DFT results

Task: estimate the r2SCAN+D3(BJ) result for Hf3ZrSe8 (space group C2/m) (-2% biaxial strain in the (100) plane).
Answer: longest distance from Hf to its first shell of neighbours 2.649 Å and strain normal to the (100) plane 0.857 %

Task: estimate the DFT (PBEsol) result for hafnium titanium nitride (HfTi3N4) (space group Cmmm) (+1% isotropic strain within the (001) plane).
Answer: longest distance from Hf to its first shell of neighbours 2.198 Å and strain normal to the (001) plane -0.644 %

Q: What does DFT (PBE) give for Hf5TaN6 (space group Amm2) (-1.6% biaxial strain in the (001) plane)?
A: The longest distance from Hf to its first shell of neighbours is 2.293 Å and the strain normal to the (001) plane is 0.894 %.

Q: What does DFT (PBE) give for hafnium titanium nitride (HfTiN2) (space group Pmmn) (at 4.5 GPa)?
A: The longest distance from Hf to its first shell of neighbours is 2.228 Å and the change in volume is -1.655 %.

Q: What does PBE+D3(BJ) give for HfSnS2Se2 (space group Pm) (-1% [001] uniaxial strain)?
A: The longest distance from Hf to its first shell of neighbours is 2.735 Å and the mean transverse strain is 0.258 %.

Task: estimate the DFT (PBEsol) result for HfZrSnGeO8 (space group Pm) (-1.5% [001] uniaxial strain).
Answer: longest distance from Hf to its first shell of neighbours 2.093 Å and mean transverse strain 0.563 %

Task: estimate the DFT (PBE) result for HfSi2O6 (space group C222) (-2% uniaxial strain along [010]).
Answer: longest distance from Hf to its first shell of neighbours 1.944 Å and mean transverse strain 0.667 %

Q: What does DFT (PBEsol) give for hafnium niobium titanium carbide (HfNb2TiC4) (space group C2/m) (+2.4% isotropic strain within the (001) plane)?
A: The longest distance from Hf to its first shell of neighbours is 2.297 Å and the strain normal to the (001) plane is -1.156 %.

Q: What does DFT (PBEsol) give for HfGeSi4N8 (space group Pm) (+1.5% [010] uniaxial strain)?
A: The longest distance from Hf to its first shell of neighbours is 2.036 Å and the mean transverse strain is -0.312 %.

Q: What does DFT (PBE) give for hafnium molybdenum phosphide (HfMoP2) (space group Imm2) (-1.2% [100] uniaxial strain)?
A: The longest distance from Hf to its first shell of neighbours is 2.620 Å and the mean transverse strain is 0.388 %.

Q: What does DFT (PBEsol) give for hafnium niobium oxide (Hf3NbO8) (space group Amm2) (-2% [010] uniaxial strain)?
A: The longest distance from Hf to its first shell of neighbours is 2.354 Å and the mean transverse strain is 0.703 %.

Task: estimate the DFT (PBEsol) result for calcium aluminum hafnium oxide (CaAl2HfO6) (space group Imm2) (at 9 GPa).
Answer: longest distance from Hf to its first shell of neighbours 2.100 Å and change in volume -4.370 %

Q: What does DFT (PBEsol) give for hafnium titanium germanide (HfTiGe2) (space group Pmma) (+2% isotropic strain within the (001) plane)?
A: The longest distance from Hf to its first shell of neighbours is 3.000 Å and the strain normal to the (001) plane is -2.901 %.

Q: What does DFT (PBE) give for hafnium zirconium nitride (Hf3Zr2N5) (space group C2/m) (+3% isotropic strain within the (001) plane)?
A: The longest distance from Hf to its first shell of neighbours is 2.338 Å and the strain normal to the (001) plane is -1.827 %.

Q: What does DFT (PBEsol) give for HZO (HfZrO4) (space group Pmmn) (-3% isotropic strain within the (001) plane)?
A: The longest distance from Hf to its first shell of neighbours is 2.032 Å and the strain normal to the (001) plane is 1.542 %.

Task: estimate the DFT (PBEsol) result for yttrium hafnium titanium oxide (Y2HfTiO7) (space group Cm) (+1% isotropic strain within the (100) plane).
Answer: longest distance from Hf to its first shell of neighbours 1.999 Å and strain normal to the (100) plane -0.992 %